DFT results

antiparallel bilayer of PtS2 on GaS sliding from AbbA BaC to AbbA CbA stacking, sites lettered from the bottom, anions in capitals, strained to a common lattice | optB86b-vdW (remark: not checked against measurements) | peak interlayer shear stress (out of AbbA CbA stacking): 464 MPa
parallel bilayer of CdI2-type ZnBr2 sliding from AbC AbC to AbC BcA stacking, sites lettered from the bottom, anions in capitals | r2SCAN+rVV10 (remark: not checked against measurements; rough, as the fitted sliding curve is poor; the shear stress is rough) | peak interlayer shear stress (out of AbC AbC stacking): 216 MPa